tetragonal ordered In<sub>0.5</sub>Al<sub>0.5</sub>P (P-4m2, tetragonal), Ar<sub>i</sub> center | HSE06 (remark: the carriers may be the host's own; a lower state may be missing; a further charge may be stable; this method missed its lab check) | maximum stable charge state 2 e | minimum stable charge state 0.00 e
reaction Al(dmap)Cl* → AlCl* + dmap* on Al-terminated Ni2Al3(10-11), dmap: 1-dimethylamino-2-propoxide | harmonic transition-state theory on RPBE//rev-vdW-DF2 (remark: DFT didn't follow the whole path) | log10(k<sub>f</sub>/s⁻¹) at 200 °C -0.6 | log10(k<sub>f</sub>/s⁻¹) at 300 °C 1.8 | log10(k<sub>f</sub>/s⁻¹) at 400 °C 3.4 | log10(k<sub>rev</sub>/s⁻¹) at 300 °C, per site at unit coverages -0.3
P at the Σ13 (320)[001] symmetric tilt grain boundary in fcc Cu, 1.45 solute atoms per nm² | PBEsol (remark: the same calculation in r2SCAN missed its lab check) | ΔE<sub>seg</sub> of the lowest-energy segregation site vs. the most stable bulk Cu site (negative = favourable) -0.77 eV
otherwise H-covered Si(110), gain peak (mostly the symmetric As-H stretch of AsH2 bonded to Ge) in the infrared difference spectrum (after less before, reacting groups only, field normal to the surface, 20 cm-1 line width) of the step AsH3(g) → AsH2* + H* (at two bonded surface atoms (bare Ge and bare Ge)), 1.3 nm² cell | r2SCAN+rVV10 (remark: not checked against measurements; the product may have lower forms) | ΔI<sub>IR</sub> gained per cell (equal-height single line) 17 km/mol
bixbyite In2O3 (Ia-3), Rh on In's site, charge +2, spin 1, on the In site with 6 O at a mean 2.18 Å, about Ci symmetry, nucleus: In with 6 O at 2.10 to 2.39 Å, 3.37 Å from the atom with the most spin, mean of 2 alike | r2SCAN on HSE06 geometries (remark: the isotropic part lacks core polarization) | isotropic hyperfine coupling constant a<sub>iso</sub> for ¹¹⁵In 4.70 MHz | anisotropic ¹¹⁵In hyperfine interaction constant b (A∥ = a + 2b) 3.20 MHz
Ca at the Σ9 (114)[1-10] symmetric tilt grain boundary in bcc Mo, one solute atom per 0.84 nm² | r²SCAN (remark: not checked against measurements) | ΔE<sub>seg</sub>,FS from substitutional bulk Mo, solute in as-cleaved position, negative if bound -4.13 eV
the reaction Co(acac)2(g) + CH3OH(g) → Co(s) + 4 C2H4(g) + 2 CO2(g) + HCHO(g), acac: acetylacetonate | ωB97M(2) with measured sublimation enthalpies (remark: the same calculation in ωB97M-V missed its lab check) | ΔH(298 K) of reaction 3.03 eV
cubic nickel disilicide (Fm-3m, cubic), fluorite-type structure, in tension along [100], other stresses relaxed | r²SCAN (remark: past the first instability in r2SCAN) | lowest phonon frequency at 40% tensile strain (small-supercell wavevectors, translational modes excluded, negative if imaginary) -0.51 THz | lowest phonon frequency at 42.5% tensile strain (small-supercell wavevectors, translational modes excluded, negative if imaginary) -1.68 THz | lowest phonon frequency at 47.5% tensile strain (small-supercell wavevectors, translational modes excluded, negative if imaginary) -2.96 THz | lowest phonon frequency at 52.5% tensile strain (small-supercell wavevectors, translational modes excluded, negative if imaginary) -3.98 THz
α-cristobalite SiO2(101) with 4.9 single silanols per nm², reaction In-O-H* + GaMe3 → In-O-GaMe2* + CH4 (next cycle's ligand exchange; following O-H* + InMe3 → O-InMe2* + CH4 and then O-InMe2* + H2O → O-InMe(OH)* + CH4 and then O-InMe(OH)* + H2O → O-In(OH)2* + CH4; the grafted In is bonded to one O and one OH of the surface), 1.63 nm² cell | r2SCAN+rVV10 (remark: the starting surface has a lower form) | zero-point energy correction to the adsorption energy before reaction 0.06 eV | zero-point energy correction to the reaction energy (separated reactants to separated products) 0.04 eV
adsorbed Cl atom on PtSi(011) with Si termination, axes b < a < c, 1.3 Cl atoms/nm², most stable site | RPBE on rescaled rev-vdW-DF2 geometries (remark: the same calculation in rev-vdW-DF2 missed its lab check on pure metals) | energy of HCl(g) → adsorbed Cl + ½ H<sub>2</sub>(g), negative if exothermic -1.26 eV
cubic iridium (Fm-3m, cubic), isolated 5.01 nm thick (100) slab, 26 atomic layers, 300 K, current along [011] | PBEsol + non-self-consistent spin-orbit coupling on rescaled r2SCAN geometries (remark: not checked against measurements) | conductance per unit width in the ballistic limit (Fermi energy shifted by -0.2 eV) 96.2 G₀/nm | conductance per unit width in the ballistic limit (Fermi energy shifted by -0.1 eV) 96.5 G₀/nm | conductance per unit width in the ballistic limit (Fermi energy shifted by +0.1 eV) 99.1 G₀/nm | conductance per unit width in the ballistic limit (Fermi energy shifted by +0.2 eV) 99.4 G₀/nm
corundum (alumina), La<sub>Al</sub>-V<sub>O</sub> complex, charge +1, spin 1/2, about C1 symmetry, nucleus: Al with 5 O at 1.74 to 1.98 Å, 3.86 Å from the atom with the most spin | HSE06 (remark: the isotropic part lacks core polarization) | ²⁷Al isotropic hyperfine coupling constant 24.4 MHz | b(²⁷Al) = (A<sub>∥</sub> − A<sub>iso</sub>)/2 3.94 MHz
rutile TiO2 with 1 Y for Ti and 1 P for Ti in 16 formula units, lowest arrangement found, stress-free, space group P1, the ideal rutile cell's axes a ≤ b | PBEsol (remark: the same calculation in PBEsol on the r2SCAN+rVV10 structure missed its lab check; the rutile cell can't hold a distortion that may lower it) | electronic contribution to the permittivity along a 6.18 | high-frequency dielectric constant along b 6.25 | high-frequency dielectric constant along c 7.43
the reaction Ru(Me-amd)* → Ru* + Me-amd* on Ru(10-15) precovered with 13.3 O per nm², 1.35 nm² cell, Me-amd: N,N'-dimethylacetamidinate | harmonic transition-state theory on r2SCAN+rVV10//rev-vdW-DF2 (remark: the same calculation in rev-vdW-DF2 missed its lab check on clean surfaces' barriers; the layer rearranges into a higher form than its reference, and a lower one may exist; the search may have missed a lower arrangement of the layer; no saddle, and the path may rise further; may be too fast, as any rise to the separated fragments isn't counted) | log10(k<sub>rev</sub>/s⁻¹) at 300 °C, per site at unit coverages 12.8
m-HfO<sub>2</sub>(-111) (bare, then O exchanged for 2 Cl, 1.5/nm²), recoil ejection of HfCl from the surface, kick along the outward normal to the group HfCl as a whole with ligands that it shared with its neighbours, which has 6 Hf-O, 1 Hf-Cl and 1 Cl-Hf bonds to the surface and whose Hf lies 2.49 Å below the highest atom, 1.31 nm² cell at 0 K, one trajectory after a recoil of 24.13 eV | r2SCAN molecular dynamics | off-normal angle of the HfCl<sub>2</sub>O<sub>2</sub> trajectory as it gets clear of the surface 6 deg | in-plane COM kinetic energy of the outgoing HfCl<sub>2</sub>O<sub>2</sub> as it escapes the surface 0.05 eV | ro-vibrational KE of HfCl<sub>2</sub>O<sub>2</sub> upon detachment from the surface 1.31 eV | slab KE as the HfCl<sub>2</sub>O<sub>2</sub> fragment clears the surface 2.74 eV | max. displacement in the slab as the HfCl<sub>2</sub>O<sub>2</sub> group gets clear 1.29 angstrom
amorphous InGaZnO4 with 6.9 OH per nm², band of the Ga-O stretch of OH bonded to Ga (one mode per cell) at the reacting site before the step O-Si(SiCl3)Cl2* + H2O → O-Si(SiCl3)Cl(OH)* + HCl (earlier: Si2Cl6 binds at O-H and loses Cl as HCl; SiCl3 = trichlorosilyl), 1.2 nm² cell | rev-vdW-DF2 (remark: such values missed their lab check in r2SCAN+rVV10; one small patch, and a learned potential made the glass) | harmonic vibrational wavenumber ν̃ 597 cm⁻¹
bare (100) surface of TiC, ordered monolayer of the amine C12H27N (R-NH2 → RNH2*, R = dodecyl) | BEEF-vdW on rev-vdW-DF2 geometries (remark: not checked against measurements; a small difference, which magnifies errors) | energy change per molecule added on taking the packing density from 3.57 to 4.29 per nm² (negative if energy is released) -1.8 eV | energy change per molecule added on taking the packing density from 4.29 to 5.36 per nm² (negative if energy is released) -0.6 eV
pristine (001) facet of monoclinic-phase ZrO<sub>2</sub>, ordered monolayer of the carboxylic acid C13H26O2 (R-COOH → RCOO* + H*, R = dodecyl, H* on a surface anion), 3.73 molecules per nm², 1 per cell | rev-vdW-DF2 (remark: this kind of calculation missed its lab check; such changes were mostly too negative; the surface may rebuild to a lower form; includes a rearrangement of the surface) | surface-dipole contribution to the work function change on coating (vacuum-level step, no band bending) -1.49 eV
NaCl-type GaN with 8.33% Li and 16.7% Si substitution on the cation sublattice, stress-free, one quasi-random Ga36Si8Li4N48 cell | PBEsol (remark: not checked against measurements) | a 4.183 angstrom
beta-gallium oxide (C2/m, monoclinic), K<sub>Ga</sub> center, on the Ga site with 6 O neighbours at a mean 2.00 Å, net spin 1 μB at charge -1 and 0 μB at charge -2 | r²SCAN (remark: one charge is never the lowest (negative U); the host also self-traps holes; such barriers missed their lab check, and real ones can be far lower) | Marcus-theory energy barrier to hole capture, initial charge -2 0.00 eV
the aqueous cleavage of the Ge-Si bond of GeH2(SiH3)-SiH3 (a cluster model of SiGe) by F⁻, no further explicit waters, etchant at 1 mol/L, direct path with no adduct | ωB97M-V/C-PCM//B3LYP-D4 (remark: this method missed its lab check; the change with temperature is unreliable; rough, as its top isn't a saddle; with so few waters the barrier may be far off; ωB97M-V's barriers for Ge and SiGe are far above those from measured etch rates) | per-bond log10 TST rate (rate in s⁻¹) for 1 M etchant at T = 80 °C -2.1
amorphous oxide of Ga and Zn in the atomic ratio 1:5, O atom (bonded to 4 Zn; 2.39 Å from the defect) at an O vacancy holding two H (charge 0; as two H on metals; the missing O was bonded to 1 Ga and 3 Zn; nearest metals Ga at 1.6 Å, Zn at 2.1 Å, Zn at 2.2 Å, Zn at 3.0 Å and Zn at 3.5 Å) | r²SCAN (remark: not checked against measurements; a learned potential made the glass; includes a lasting rearrangement of the glass; with the core hole its sign may differ) | initial-state oxygen 1s core-electron binding energy minus its mean value in the film without defects -0.28 eV | O 1s BE shift (initial state only, same atom, defective minus pristine) 0.07 eV
nitrided 4H-SiC/SiO<sub>2</sub> stack with (0001) and (000-1) interfaces, C atom (bonded to 1 O at 1.43 Å and 3 Si at 1.90 to 1.95 Å; 3.0 Å from the defect's centre; 0.8 Å into the 4H-SiC from the interface at the C face (000-1) of 4H-SiC) at interstitial H (charge +1; at the interface at the C face (000-1) of 4H-SiC) in a stack | PBEsol ΔSCF on HSE06 geometries (remark: atoms' shifts narrowly missed their lab check; one small model of the interface) | C 1s binding energy shift with respect to the average in the interior of defect-free 4H-SiC 2.70 eV | ΔE<sub>init</sub>(C 1s) relative to the mean binding energy inside defect-free 4H-SiC 2.48 eV | final-state contribution to the C 1s core-level shift relative to the mean line inside defect-free 4H-SiC 0.22 eV
silicon-rich hydrogenated amorphous silicon nitride (SiN:H) with 13% H (modelled as Si52N56H16), reaction Si-H + NH3 → Si-NH2 + H2 of one molecule with one Si-H bond, mean over 3 typical bonds | r2SCAN on r2SCAN+rVV10 geometries (remark: barely checked against measurements; the glass is a bond-switching model; probably about 0.2 eV too low, to judge by coupled cluster on molecules; at some sites a higher saddle may lie on the way; at some sites it includes the molecule's move from another atom, where it may react more easily) | activation energy E<sub>a</sub> from the lowest-energy pre-reaction state at the bond 1.43 eV